With r2SCAN+rVV10, we obtain for initially bare Cu(100), after adsorbing 3.9 F per nm² (1.01 nm² cell) (remark: from a provisional projection) an avg. ICOHP (Cu–Cu back bonds, intact), before modification, surface Cu binding 1 added F of -0.91 eV and a final-state average ICOHP of the unbroken back bonds to Cu of surface Cu atoms having 1 added F neighbors of -0.78 eV.